According to PBEsol+D3, an atomically thin sheet of ordered AlSe0.5S0.5 (space group R3m) (3 layers thick) (remark: doubtful) has an ionization potential of 5.61 eV.

At the DFT (PBEsol) level, Pb9Cd3Se4S2Te6 (space group C2/m) shows a V/N of 28.8 Å3/atom.